Simulation summary

* CaPt5P (P4/mmm): r²SCAN ε″ (interband, 3 eV) 17, ε″ (interband, 5 eV) 8.0
* Au3PtCa2Ge4 (P-4m2): r²SCAN ε″ (interband, 3 eV) 9.3, ε″ (interband, 5 eV) 7.1
* Y6Si2AsSe3 (C2/m): r²SCAN ε″ (interband, 3 eV) 8.0, ε″ (interband, 5 eV) 7.1
* Co3IrSe8 (C2/m): r2SCAN+rVV10 ε″ (interband, 3 eV) 10, ε″ (interband, 5 eV) 5.9
* AgZr2Sc3 (P4/mmm): r²SCAN ε″ (interband, 3 eV) 11, ε″ (interband, 5 eV) 4.9
* GaAgRhBa2 (P4/nmm): r²SCAN ε″ (interband, 3 eV) 6.8, ε″ (interband, 5 eV) 2.7
* GaZn6Au (P-1): r²SCAN ε″ (interband, 0.5 eV) 76, ε″ (interband, 0.75 eV) 49, ε″ (interband, 1 eV) 38, ε″ (interband, 1.25 eV) 31, ε″ (interband, 1.5 eV) 25, ε″ (interband, 2 eV) 28
* CaBaSi2 (Pmc21): r²SCAN ε″ (interband, 0.5 eV) 11, ε″ (interband, 0.75 eV) 13, ε″ (interband, 1 eV) 14, ε″ (interband, 1.25 eV) 12, ε″ (interband, 1.5 eV) 8.5, ε″ (interband, 2 eV) 15
* BiLa6Se5 (C2/m): r2SCAN+rVV10 ε″ (interband, 3 eV) 3.3, ε″ (interband, 5 eV) 6.6
* Pt5YSi2 (Immm): r²SCAN ε″ (interband, 0.5 eV) 39, ε″ (interband, 0.75 eV) 34, ε″ (interband, 1 eV) 35, ε″ (interband, 1.25 eV) 33, ε″ (interband, 1.5 eV) 27, ε″ (interband, 2 eV) 21
* AlMg3Ba2 (R-3m): r²SCAN ε″ (interband, 0.5 eV) 84, ε″ (interband, 0.75 eV) 65, ε″ (interband, 1 eV) 33, ε″ (interband, 1.25 eV) 19, ε″ (interband, 1.5 eV) 15, ε″ (interband, 2 eV) 14
* Y5SeS5 (C2/m): r²SCAN ε″ (interband, 0.5 eV) 8.6, ε″ (interband, 0.75 eV) 15, ε″ (interband, 1 eV) 10, ε″ (interband, 1.25 eV) 4.5, ε″ (interband, 1.5 eV) 2.9, ε″ (interband, 2 eV) 1.0
* ZnPd2La (R-3m): r²SCAN ε″ (interband, 0.5 eV) 48, ε″ (interband, 0.75 eV) 51, ε″ (interband, 1 eV) 33, ε″ (interband, 1.25 eV) 25, ε″ (interband, 1.5 eV) 18, ε″ (interband, 2 eV) 10
* Ga3Zn3Ta (R-3m): r²SCAN ε″ (interband, 0.5 eV) 37, ε″ (interband, 0.75 eV) 34, ε″ (interband, 1 eV) 18, ε″ (interband, 1.25 eV) 11, ε″ (interband, 1.5 eV) 11, ε″ (interband, 2 eV) 12
* Al2RhSc (Cmcm): r²SCAN ε″ (interband, 3 eV) 12, ε″ (interband, 5 eV) 8.0
* Sr2Pt4In3Ge (P-4m2): r²SCAN ε″ (interband, 0.5 eV) 91, ε″ (interband, 0.75 eV) 46, ε″ (interband, 1 eV) 37, ε″ (interband, 1.25 eV) 30, ε″ (interband, 1.5 eV) 20, ε″ (interband, 2 eV) 14
* ZnPdIrMg (F-43m): r²SCAN ε″ (interband, 0.5 eV) 23, ε″ (interband, 0.75 eV) 31, ε″ (interband, 1 eV) 31, ε″ (interband, 1.25 eV) 28, ε″ (interband, 1.5 eV) 22, ε″ (interband, 2 eV) 17
* Pd2Ni (I4/mmm): r²SCAN ε″ (interband, 3 eV) 9.8, ε″ (interband, 5 eV) 4.9
* ZnNbSc2 (P4/mmm): r²SCAN ε″ (interband, 0.5 eV) 72, ε″ (interband, 0.75 eV) 47, ε″ (interband, 1 eV) 38, ε″ (interband, 1.25 eV) 29, ε″ (interband, 1.5 eV) 23, ε″ (interband, 2 eV) 18
* PdMo2Hf3 (Cmmm): r²SCAN ε″ (interband, 3 eV) 15, ε″ (interband, 5 eV) 11
* In3PdLa4 (P4/mmm): r²SCAN ε″ (interband, 3 eV) 9.9, ε″ (interband, 5 eV) 7.9
* RuTaP (Pnma): r²SCAN ε″ (interband, 0.5 eV) 28, ε″ (interband, 0.75 eV) 24, ε″ (interband, 1 eV) 27, ε″ (interband, 1.25 eV) 32, ε″ (interband, 1.5 eV) 34, ε″ (interband, 2 eV) 29
* FePd2Ag (P4/mmm): r²SCAN ε″ (interband, 3 eV) 13, ε″ (interband, 5 eV) 4.2
* Nb2Sc2C3 (C2/m): r²SCAN ε″ (interband, 0.5 eV) 24, ε″ (interband, 0.75 eV) 29, ε″ (interband, 1 eV) 25, ε″ (interband, 1.25 eV) 20, ε″ (interband, 1.5 eV) 17, ε″ (interband, 2 eV) 13
* Nb3TeS (P21/m): r²SCAN ε″ (interband, 3 eV) 17, ε″ (interband, 5 eV) 11
* Zn5Cu2Pt (I4/mmm): r²SCAN ε″ (interband, 3 eV) 9.9, ε″ (interband, 5 eV) 6.9
* Ga3ZnRh4Sr2 (P-4m2): r²SCAN ε″ (interband, 3 eV) 9.9, ε″ (interband, 5 eV) 4.2
* AlMg3Ca2 (R-3m): r²SCAN ε″ (interband, 3 eV) 6.8, ε″ (interband, 5 eV) 2.9
* fluorite-type copper dialuminide (Fm-3m): r²SCAN ε″ (interband, 0.5 eV) 33, ε″ (interband, 0.75 eV) 12, ε″ (interband, 1 eV) 4.0, ε″ (interband, 1.25 eV) 1.9, ε″ (interband, 1.5 eV) 1.2, ε″ (interband, 2 eV) 3.8
* AuAg2Zr (I-4m2): r²SCAN ε″ (interband, 0.5 eV) 83, ε″ (interband, 0.75 eV) 51, ε″ (interband, 1 eV) 27, ε″ (interband, 1.25 eV) 17, ε″ (interband, 1.5 eV) 16, ε″ (interband, 2 eV) 12
* B2 ZnTm: r²SCAN ε″ (interband, 0.5 eV) 7.1, ε″ (interband, 0.75 eV) 9.2, ε″ (interband, 1 eV) 11, ε″ (interband, 1.25 eV) 19, ε″ (interband, 1.5 eV) 19, ε″ (interband, 2 eV) 18
* Zn3Au4 (Im-3m): r²SCAN ε″ (interband, 3 eV) 3.5, ε″ (interband, 5 eV) 3.7